DFT results

r2SCAN on HSE06 geometries gives a vanadium substitutional on Si adjacent to a Cl substitutional on C in 4H-SiC (space group P63mc, hexagonal) (4H host, +1 charge state, spin-3/2 center at quasi-cubic C and Si sites, symmetry close to Cs) a total net spin on carbon atoms of 0.33 electrons, a total net spin on chlorine atoms of 0.06 electrons, a total net spin on silicon atoms of 0.87 electrons and a total net spin on vanadium atoms of 1.74 electrons.
r2SCAN on HSE06 geometries gives a nearest-neighbor Mg_Hf–C_O pair in monoclinic HfO2 (space group P21/c, monoclinic) (charge state 0, S = 1, O site with 3 Hf neighbors at 2.08 Å on average, approximate C1 symmetry) (remark: the ground state is unsure) a total net spin on carbon atoms of 1.23 electrons, a total net spin on hafnium atoms of 0.23 electrons, a total net spin on magnesium atoms of 0.02 electrons and a total net spin on oxygen atoms of 0.53 electrons.
hybrid DFT (HSE06) gives a nearest-neighbor V_C–Si_C pair in cubic diamond (C) (-1 charge state, S = 1/2, approximate C2h symmetry) a total net spin on carbon atoms of 0.98 electrons and a total net spin on silicon atoms of 0.02 electrons.
PBEsol on HSE06 geometries gives a nearest-neighbor N_O–C_N pair in Si2N2O (space group Cmc21, orthorhombic) (+1 charge state, S = 1/2, symmetry close to C1) a total net spin on carbon atoms of 0.26 electrons, a total net spin on nitrogen atoms of 0.57 electrons, a total net spin on oxygen atoms of 0.02 electrons and a total net spin on silicon atoms of 0.14 electrons.
PBEsol on HSE06 geometries predicts that a nearest-neighbor Ga_Zr–C_O pair in baddeleyite (ZrO2) (charge state 0, total spin 1/2, O site with CN = 3 (avg. O–Zr 2.09 Å), point group ≈ C1) (remark: this charge is never the stable one) has a total net spin on carbon atoms of 0.66 electrons, a total net spin on gallium atoms of 0.01 electrons, a total net spin on oxygen atoms of 0.24 electrons and a total net spin on zirconium atoms of 0.09 electrons.
DD-PBE0 on HSE06 geometries predicts that C on O's site next to Mg on Hf's site in HfZrO4 (space group Pc) (polar orthorhombic phase, Hf and Zr in alternate (001) planes, charge +1, spin 1/2, on the O site with 2 Hf and 1 Zr at a mean 2.11 Å, about C1 symmetry) (remark: this charge is never the stable one) has a total net spin on carbon atoms of 0.56 electrons, a total net spin on hafnium atoms of 0.06 electrons, a total net spin on magnesium atoms of 0.02 electrons, a total net spin on oxygen atoms of 0.30 electrons and a total net spin on zirconium atoms of 0.06 electrons.
DD-PBE0 on HSE06 geometries gives C on P's site next to a vacancy of P in zinc-blende InP (space group F-43m) (charge +1, spin 1/2, about Cs symmetry) (remark: this charge is never the stable one) a total net spin on carbon atoms of 0.01 electrons, a total net spin on indium atoms of 0.70 electrons and a total net spin on phosphorus atoms of 0.29 electrons.